Q: What does PBEsol give for a (100)-cut slab of BaCoNiP2 (about 8 Å thick, with Sr for the outermost Ba)?
A: The density of states within about 0.2 eV of the Fermi level is 0.624 states/eV per atom.